r2SCAN+U+rVV10 gives AgCl6FeRb2 (space group I4/mmm) a magnetic moment per atom of 0.00 μB per atom.
DFT-r2SCAN predicts that Co3Mn8Ni3Pt2 (space group Pm-3m) has a magnetic moment per atom of 2.31 μB per atom.
DFT-r2SCAN predicts that K3Hg2In3O8 (space group P-1) has a magnetic moment per atom of 0.00 μB per atom.
r2SCAN+U gives F6VZr (space group P-31m) a magnetic moment per atom of 0.00 μB per atom.